Simulation summary

Crystal & Space group & Method & Result \\
\hline
Si$_6$H$_{22}$N$_2$O$_6$P$_2$ & P2$_1$/c & PBE0 & calculated direct band gap 5.822 eV \\
Ba$_5$Sb$_2$OSe & P4/mmm & HSE06 & calculated direct band gap 1.166 eV; isotropic shear modulus μ (Hill approximation) 21.71 GPa; Hill-averaged Young's modulus 54.27 GPa; elastic stiffness constant C$_{11}$ 69.85 GPa; elastic stiffness constant C$_{12}$ 18.97 GPa; elastic stiffness constant C$_{13}$ 20.07 GPa \\
Sc$_2$GeTe$_4$ & C2/m & r²SCAN & calculated direct band gap 0.916 eV \\
AgK$_5$O$_2$Te & P4/mmm & HISS & calculated direct band gap 3.206 eV; directionally averaged hole effective mass (harmonic mean) 1.206 m0; isotropic shear modulus μ (Hill approximation) 11.20 GPa; Hill-averaged Young's modulus 29.18 GPa; elastic stiffness constant C$_{11}$ 44.42 GPa; elastic stiffness constant C$_{12}$ 9.58 GPa \\